Task: estimate the PBEsol result for LaPt$_{3}$Ga$_{2}$ in No. 191.
Answer: DOS within ~0.4 eV of E$_{F}$ 0.389 states/eV per atom

Task: estimate the LDA result for a neutral vacant W site (Va$_{W}$) in WTeO$_{6}$ in No. 148 (32-atom supercell, +1% in-plane biaxial strain, (0001)-oriented in the ordered crystal's frame, pure-element reservoirs) (remark: doubtful: it includes the strain energy of another functional's geometry).
Answer: formation energy E$_{f}$ 19.01 eV